Within GGA-PBEsol, orthorhombic Bi4O4TeSe [Cmmm] is found to have a mean separation ⟨d⟩ between tellurium and its 20 closest neighbors of 3.588 angstrom.